DFT results

compound	symmetry	system	theory	remark	result	measured
ordered Na$_{0.5}$Li$_{0.5}$Te	No. 194	biaxially strained by +1.5% in the (0001) plane	PBEsol+D3(BJ)	-	density of states N(E) averaged over approximately E$_{F}$ ± 0.2 eV 0.050 states/eV per atom	-
TiCrN$_{2}$	No. 187	at 4 GPa	r2SCAN+rVV10	-	density of states N(E) averaged over approximately E$_{F}$ ± 0.2 eV 0.290 states/eV per atom; Fermi-surface average of v$_{F}$ 2.170 10⁵ m/s; degree of spin polarisation around E$_{F}$ 35.75 %	-
ordered Ta$_{0.2}$Nb$_{0.8}$N	No. 8	-2% [001] uniaxial strain	PBE	-	density of states N(E) averaged over approximately E$_{F}$ ± 0.2 eV 0.106 states/eV per atom	-
K$_{5}$NBr$_{2}$	No. 123	at 2 GPa	LDA	doubtful	density of states N(E) averaged over approximately E$_{F}$ ± 0.2 eV 0.152 states/eV per atom	-
rubidium tribromide (RbBr$_{3}$)	No. 139	-	PBEsol	-	density of states N(E) averaged over approximately E$_{F}$ ± 0.2 eV 1.157 states/eV per atom; Fermi-surface average of v$_{F}$ 3.121 10⁵ m/s	-
HfTiSi2	P21/m	+1.2% biaxial strain in the (001) plane	WC	-	density of states N(E) averaged over approximately E$_{F}$ ± 0.2 eV 0.284 states/eV per atom	-
Zr2NbN3	P-3m1	on the lattice of Ti2NbN3	optB88-vdW	-	density of states N(E) averaged over approximately E$_{F}$ ± 0.2 eV 0.305 states/eV per atom	-
WCu	No. 51	at the lattice parameters of WIr	PBE	-	density of states N(E) averaged over approximately E$_{F}$ ± 0.2 eV 0.662 states/eV per atom; Fermi-surface average of v$_{F}$ 4.355 10⁵ m/s	-
Ba$_{2}$Ag$_{2}$CSe	No. 187	at 0.5 GPa	TPSS	doubtful	density of states N(E) averaged over approximately E$_{F}$ ± 0.2 eV 0.088 states/eV per atom	-
tetragonal SRO	No. 140	-	PBEsol	-	density of states N(E) averaged over approximately E$_{F}$ ± 0.2 eV 0.506 states/eV per atom; degree of spin polarisation around E$_{F}$ -25.06 %; largest local magnetic moment (spin contribution) 1.248 μ_B	SrRuO3 (perovskite, Pnma): ordered moment = 1.4 μB (for Ru, neutron diffraction)
ordered PtGe$_{0.5}$Si$_{0.5}$	No. 26	-	r2SCAN	-	density of states N(E) averaged over approximately E$_{F}$ ± 0.2 eV 0.219 states/eV per atom	-
NiCoPd	No. 156	-	PBE	-	density of states N(E) averaged over approximately E$_{F}$ ± 0.2 eV 1.262 states/eV per atom; Fermi-surface average of v$_{F}$ 2.930 10⁵ m/s; degree of spin polarisation around E$_{F}$ -72.60 %; largest local magnetic moment (spin contribution) 1.857 μ_B	-
CuGaOSe	No. 156	at the lattice parameters of CuGaOTe	PBE+U	-	density of states N(E) averaged over approximately E$_{F}$ ± 0.2 eV 0.388 states/eV per atom	-
MgMnPCl	No. 160	-	PBE+D3(BJ)	not the ground state	density of states N(E) averaged over approximately E$_{F}$ ± 0.2 eV 0.603 states/eV per atom; Fermi-surface average of v$_{F}$ 2.042 10⁵ m/s; degree of spin polarisation around E$_{F}$ -64.08 %; largest local magnetic moment (spin contribution) 3.849 μ_B	-
SnCdSeTe	No. 99	-	PBE	doubtful	density of states N(E) averaged over approximately E$_{F}$ ± 0.2 eV 0.208 states/eV per atom; Fermi-surface average of v$_{F}$ 5.536 10⁵ m/s	-
BiSbTe$_{3}$	No. 12	-	LDA	doubtful	density of states N(E) averaged over approximately E$_{F}$ ± 0.2 eV 0.045 states/eV per atom	-